YTh3 (space group Pm-3m, no. 221), substitutional hafnium impurity at the thorium site, 1 of 24 replaced / DFT (r2SCAN) / lattice constant a 5.041 Å / mean distance from the doped site to its 12 nearest neighbours 3.513 Å / change in volume per atom -1.228 %
SnGe3 (space group P3m1, no. 156), neutral vacancy on the tin sublattice (site 2 of 2), calculated in a cell of 32 atoms / r2SCAN+rVV10 (remark: doubtful) / density of states within about 0.4 eV of the Fermi level 0.219 states/eV per atom